First-principles data

HfTaCSi in R3m
functional: DFT (PBEsol)
remark: doubtful: it includes the strain energy of another functional's geometry
formation energy: -0.60 eV per atom

MgMnSe2 in P-3m1
functional: SCAN
remark: not the ground state; doubtful: it includes the strain energy of another functional's geometry
formation energy: -1.10 eV per atom

Ge3C2S2 in P3
functional: LAK
remark: doubtful: it includes the strain energy of another functional's geometry
formation energy: 0.39 eV per atom

Gd6Tl23B in Fm-3m
functional: PBE+U
formation energy: 0.00 eV per atom

Pb2ZrTiO6 in P4mm
functional: vdW-DF-cx
formation energy: -2.65 eV per atom

YIn2GaSb4 in Pmm2
functional: DFT (r2SCAN)
remark: doubtful: it includes the strain energy of another functional's geometry
formation energy: -0.24 eV per atom

HgZnSe2 in P3m1
functional: PET-OMat-S (machine-learned potential)
formation energy: -0.42 eV per atom

CdZn3S3Se in R3m
functional: PBE+D3
remark: doubtful: it includes the strain energy of another functional's geometry
formation energy: -0.79 eV per atom

GeSi4C4Sn in P3m1
functional: DFT (r2SCAN)
remark: doubtful: it includes the strain energy of another functional's geometry
formation energy: 0.26 eV per atom

B-alpha CsSnI3
functional: AM05
formation energy: -1.26 eV per atom

V2WRe in Fm-3m
functional: PET-OMat-S (machine-learned potential)
formation energy: -0.24 eV per atom

TaWS3Se in P3m1
functional: PBE+D3(BJ)
formation energy: -0.97 eV per atom

InGaAsSb in P3m1
functional: DFT (PBE)
formation energy: -0.19 eV per atom

InAl2P3 in R3
functional: PET-MAD-S 1.6 (machine-learned potential)
formation energy: -0.59 eV per atom

Ti2V6AgO13 in P1
functional: PBE+U
formation energy: -2.56 eV per atom

InGaP2 in P-4m2
functional: SevenNet-l3i5 (machine-learned potential)
formation energy: -0.30 eV per atom

ZnHgSeTe in P3m1
functional: MACE-MPA-0 (machine-learned potential)
formation energy: -0.38 eV per atom

CoNiB2 in P4/mmm
functional: AM05
formation energy: -0.12 eV per atom

Al3AsSe3 in R3m
functional: DFT (r2SCAN)
formation energy: -0.03 eV per atom

KCeTiO4 in P4/nmm
functional: DFT (PBEsol)
formation energy: -3.03 eV per atom

AuAlO2 in P3m1
functional: DFT (PBE)
remark: doubtful: it relaxed to a cell whose proportions differ from the given one's by over 8%
formation energy: -1.34 eV per atom

Pd2AuIn2 in P3m1
functional: DFT (PBEsol)
formation energy: -0.41 eV per atom

NbSiC2 in P3m1, P3m1 order with 38% unlike pairs
functional: SCAN
remark: doubtful: it includes the strain energy of another functional's geometry
formation energy: 0.01 eV per atom

Cu2NbBiO6 in R-3
functional: DFT (PBE)
formation energy: -1.32 eV per atom